formula	space group	system	theory	remark	density of states within about 0.2 eV of the Fermi energy [states/eV per atom]
Zr2NbB4	Immm	-	r²SCAN	-	0.372
intermetallic Ti3MoAl2	P-3m1, no. 164	uniaxial strain ε = -1.5% along [0001]	GGA-PBEsol	doubtful: the average over energy may be far from the value at the Fermi level itself, and can even change the other way	0.446